Calculated properties

| compound | space group | case | theory | result |
|---|---|---|---|---|
| HfTiN (100) surface | Cmmm | 13.9 Å slab | revPBE | electronic DOS in a window of about ±0.2 eV centered on the Fermi energy 0.582 states/eV per atom |
| CoPdNi | P3m1 | - | r2SCAN | electronic DOS in a window of about ±0.2 eV centered on the Fermi energy 1.019 states/eV per atom; mean Fermi velocity ⟨v_F⟩ 3.479 10⁵ m/s; spin polarization P close to the Fermi level -71.77 %; maximum atom-resolved spin moment 2.089 μB |
| Pt2Mo-type VNi2 (001) surface | Immm | 3.8 Å slab | r2SCAN | electronic DOS in a window of about ±0.2 eV centered on the Fermi energy 1.852 states/eV per atom |
| ZrB12 | Fm-3m | (001) surface, 7.4 Å film | LDA | electronic DOS in a window of about ±0.2 eV centered on the Fermi energy 0.214 states/eV per atom |
| 3R-NbSe2 | - | sheet, 4 layers thick | PBEsol | electronic DOS in a window of about ±0.2 eV centered on the Fermi energy 0.874 states/eV per atom |
| HfTaB2 | P4/mmm | - | r2SCAN+rVV10 | electronic DOS in a window of about ±0.2 eV centered on the Fermi energy 0.297 states/eV per atom; mean Fermi velocity ⟨v_F⟩ 8.303 10⁵ m/s |
| L10 MnGa | P4/mmm | - | PBEsol | electronic DOS in a window of about ±0.2 eV centered on the Fermi energy 0.483 states/eV per atom; mean Fermi velocity ⟨v_F⟩ 5.100 10⁵ m/s; spin polarization P close to the Fermi level -30.19 %; maximum atom-resolved spin moment 2.642 μB |
| ordered Zr0.5Ti0.5Cu (110) surface | P4/mmm | 8.9 Å slab | PBEsol | electronic DOS in a window of about ±0.2 eV centered on the Fermi energy 1.200 states/eV per atom; maximum atom-resolved spin moment 0.051 μB |
| PdNiInSb | - | (100) film, roughly 7 angstroms thick, using the ordered phase's crystallographic axes, outermost indium atoms replaced by tin | optB86b-vdW | electronic DOS in a window of about ±0.2 eV centered on the Fermi energy 0.476 states/eV per atom |
| C54-TiSi2 | - | - | LDA | electronic DOS in a window of about ±0.2 eV centered on the Fermi energy 0.379 states/eV per atom |
| CSi3 (11-20) surface | P3m1 | 5.1 Å slab | r2SCAN | electronic DOS in a window of about ±0.2 eV centered on the Fermi energy 0.449 states/eV per atom |
| BaZn2Sn2 (100) surface | P4/nmm | 7.1 Å slab | PBEsol | electronic DOS in a window of about ±0.2 eV centered on the Fermi energy 0.417 states/eV per atom |
| Pd | - | (10-10) film, approximately 9 Å thick, with Cu on the outermost Pd sites | r2SCAN | electronic DOS in a window of about ±0.2 eV centered on the Fermi energy 0.646 states/eV per atom |
| Ag3CuSn2 | Immm | - | r2SCAN | electronic DOS in a window of about ±0.2 eV centered on the Fermi energy 0.319 states/eV per atom |
| TiTaGeSi3 | C2 | - | PBEsol | electronic DOS in a window of about ±0.2 eV centered on the Fermi energy 0.259 states/eV per atom |
| CdSe (110) surface | Fm-3m | 6.0 Å slab | LDA | electronic DOS in a window of about ±0.2 eV centered on the Fermi energy 0.349 states/eV per atom |